When a surface Hf atom (bonded to 6 O, and to O of the adsorbate; 3.2 Å below the adsorbate-free surface's top heavy atom) beside intact adsorbed iPrOH on a-HfO$_{2}$ (6.7 OH/nm²) (0.84 nm⁻² coverage) is calculated with r2SCAN ΔSCF on r2SCAN+rVV10 geometries (remark: its lab check passed, but had no case like this; one small patch, and a learned potential made the glass; its calibration, in a metal, may not carry over; less sure for a transition metal in a compound), the core-level Hf 4f7/2 binding energy (from the vacuum level of the adsorbate-free surface, calibrated to one measured line) is 20.80 eV.